First-principles data

* SiGe (space group Imm2), uniaxial strain ε = -1.6% along [100]: PW91 harmonic average of the effective mass of holes over crystal directions 0.147 m₀